## zinc-blende GaAs (F-43m), Cl migration by the interstitial mechanism, path: the lowest for long-range travel, charge -1
HSE06 results
remark: the same calculation in r2SCAN missed its lab check
activation volume for migration (positive when the barrier increases with pressure): 2.8 Å^3
biaxial strain sensitivity of the activation energy for migration, (001) plane, tension positive, signed minimum over orientations: -18 meV/%
strain derivative of the migration barrier for biaxial strain in the (001) plane (tensile positive), maximum over orientations: -8 meV/%
(∂Em/∂ε)_min over orientations, uniaxial stress along [110], tension positive: -60 meV/%
max. dE_m/dε over orientations (uniaxial stress ∥ [110], tensile ε > 0): 43 meV/%

## hcp Ti, diffusion of Ti-site Nb via Ti vacancies, path: the lowest for long-range travel within one plane
r2SCAN results
remark: a rival form or path lies close; the same calculation in PBEsol missed its lab check
activation volume for migration (positive when the barrier increases with pressure): -0.8 Å^3
strain derivative of the migration barrier for biaxial strain in the (001) plane (tensile positive): -5 meV/%
(∂Em/∂ε)_min over orientations, uniaxial stress along [100], tension positive: -69 meV/%
max. dE_m/dε over orientations (uniaxial stress ∥ [100], tensile ε > 0): 96 meV/%